formula & symmetry & system & theory & result \\
\hline
tetragonal TiAgZnGa & No. 99 & - & PET-OMAD-S (machine-learned potential) & C44 60.11 GPa; Poisson's ratio (Voigt–Reuss–Hill average) 0.326; polycrystalline P-wave velocity 4.554 km s⁻¹; transverse wave speed c_T in a polycrystalline solid 2.312 km s⁻¹; elastic-constant Debye temperature T_D 310.9 K \\
tetragonal CuZn₂Al & No. 119 & - & DFT-r2SCAN & unit cell dimension a 3.798 angstrom; lattice parameter c 7.589 angstrom; mass per unit volume 6.712 g/cm³; ⟨d_NN⟩ 2.684 angstrom \\
rhombohedral TiAs₂S₆ & No. 146 & - & r2SCAN+D3(BJ)-ATM & heat of formation -0.51 eV per atom \\
trigonal CsKNaSb & No. 164 & uniaxial strain ε = -1.5% along [11-20] & DFT-HSE06 & unit cell dimension a 5.693 angstrom; lattice parameter c 12.06 angstrom; mass per unit volume 3.139 g/cm³; ⟨d_NN⟩ 3.510 angstrom; shortest Cs–neighbor distance in the first coordination shell 3.870 angstrom; first-shell Cs bond distance (max.) 4.480 angstrom \\